{"formula": "AlNi2Si3", "sg": "P-3m1", "case": "(01-11) surface plane, spin-unpolarized", "xc": "r2SCAN", "γ_surf [J m⁻²]": 1.51}
{"formula": "KNbO2", "sg": "P6_3/mmc", "case": "start: r²SCAN", "xc": "G0W0 from r2SCAN", "minimum direct gap from r²SCAN-based G₀W₀ [eV]": 2.29, "offset of the smallest direct gap above the band gap in G0W0 starting from r2SCAN [eV]": 0.37}
{"formula": "Cu3O6W", "sg": "Pa-3", "xc": "r2SCAN", "bulk modulus K [GPa]": 131}
{"formula": "Hf3Ni7", "sg": "P-1", "case": "C_i center", "xc": "r2SCAN", "C–host binding energy for a single guest atom [eV]": -0.28, "relaxation volume of one C interstitial [Å3]": 6.1, "change in total magnetic moment of the cell on adding one C atom [μB]": 0.00}
{"formula": "InHf2ZrS6", "sg": "R-3", "case": "(0001) surface", "xc": "r2SCAN+rVV10", "work function Φ [eV]": 4.09}
{"formula": "ordered RhIn0.5Ga0.5", "sg": "P4/mmm", "xc": "r2SCAN+rVV10", "bulk modulus K [GPa]": 196}
{"formula": "Ca3Lu8O16Sr", "sg": "Pm", "xc": "r2SCAN", "bulk modulus K [GPa]": 130}
{"formula": "orthorhombic Mn3O8V2", "xc": "r2SCAN+U", "formation energy [eV per atom]": -2.30}
{"formula": "As6NaRbRu6Sr2", "sg": "P4mm", "xc": "r2SCAN+rVV10", "elastic shear modulus [GPa]": 29, "modulus of elasticity [GPa]": 73}
{"formula": "Ga10S8Se12Zn5", "sg": "I-42m", "xc": "r2SCAN+rVV10", "magnetic moment [μ_B/atom]": 0.00}
{"formula": "BaSe2Sr3Te2", "sg": "P4/nmm", "xc": "HSE06", "calculated band gap Eg [eV]": 2.20}
{"formula": "LuW15O48", "sg": "P1", "xc": "r2SCAN+U", "atomic volume [Å^3/atom]": 13.8}
{"formula": "CHf4N2", "sg": "C2/m", "xc": "r2SCAN", "bulk modulus K [GPa]": 220}
{"formula": "alpha-PbO2-type O2Sn", "case": "ion: H, by: interstitial, directions: 3", "xc": "HSE06 (on a learned potential's structures, which DFT didn't relax again where its forces were small, with any size correction from that potential's own relaxations, and in HSE06's lattice)", "HSE06 hydrogen interstitial migration energy for three-dimensional diffusion [eV]": 1.39}
{"formula": "Cl10Cr2F2KTl3V2", "sg": "P1", "xc": "HSE06", "calculated Eg (direct) [eV]": 3.39, "calculated band gap including spin-orbit coupling [eV]": 3.31}
{"formula": "Al9Co2Sr", "sg": "P6/mmm", "case": "(10-10) surface plane, spin-unpolarized", "xc": "r2SCAN", "γ_surf [J m⁻²]": 1.39}
{"formula": "Bi2LiNaSe4", "sg": "R3m", "xc": "r2SCAN+rVV10", "magnetic moment [μ_B/atom]": 0.00}
{"formula": "Ca3Zr2O7", "sg": "Cmc21", "xc": "r2SCAN", "atomic volume [Å^3/atom]": 13.5}
{"formula": "Co3CuSi4", "sg": "R3", "xc": "r2SCAN", "elastic shear modulus [GPa]": 94, "modulus of elasticity [GPa]": 247}
{"formula": "Al3Rh2Ru2Sn2", "sg": "I4/mmm", "xc": "r2SCAN", "formation energy [eV per atom]": -0.63}
{"formula": "CuFe2O14Sr6W", "sg": "C2", "xc": "r2SCAN+U", "mass density [g/cm^3]": 5.96, "energy relative to competing phases [meV per atom]": 29, "electronic density of states at the Fermi level N(EF) [per eV per atom]": 0.10}
{"formula": "Ga9Pt2Tm3", "sg": "Immm", "xc": "r2SCAN", "formation energy [eV per atom]": -0.74}
{"formula": "ordered Ge0.2Si0.8C", "sg": "I-4", "xc": "HSE06", "formation energy [eV per atom]": -0.14}
{"formula": "Al8O48OsW11", "sg": "P2", "xc": "r2SCAN", "atomic volume [Å^3/atom]": 15.3}